Computed values

We ran DFT (r2SCAN) on vanadium replacing Mo (next to 8 Mo and 4 Ni) in Mo-Pt-Ni compound Mo$_{6}$PtNi (space group P4/mmm) (1 in 24) and found that its substitutional energy is -0.08 eV.
We ran r2SCAN+D3(BJ)-ATM on a W$_{Ti}$ center (site 1 of 2) in hexagonal BaO$_{3}$Ti (space group P6$_{3}$/mmc) (1 in 6) and found that its substitutional energy is 3.89 eV.
We ran DFT-PBEsol on I substituting for Se (site 3 of 4) in Pb2SnSe3 (space group P2/m) (1 in 12) (remark: doubtful) and found that its substitutional energy is 0.43 eV.
When a C$_{B}$ center in calcium platinum boride CaPt$_{3}$B (space group P$\bar{6}$m2) (1 in 6) is calculated with hybrid DFT (HSE06), the substitutional energy is 3.16 eV.
We ran DFT-PBEsol on a Ge$_{Ga}$ center (site 2 of 2) in barium gallium oxide BaGa$_{4}$O$_{7}$ (space group Pmn2$_{1}$) (1 in 16) and found that its substitutional energy is 1.85 eV.
We ran hybrid DFT (HSE06) on an As$_{Co}$ center in C15 Co$_{2}$Nb (space group Fd$\bar{3}$m) (1 in 16) and found that its substitutional energy is -2.94 eV.
We ran DFT (r2SCAN) on an Au$_{Fe}$ center (site 2 of 4) in iron germanide Fe$_{13}$Ge$_{3}$ (space group Pm$\bar{3}$m) (1 in 26) and found that its substitutional energy is 1.36 eV.
We ran hybrid DFT (HSE06) on a Sb$_{Si}$ center in cobalt silicide Co$_{3}$Si$_{2}$ (space group P$\bar{3}$m1) (1 in 12) and found that its substitutional energy is 2.37 eV.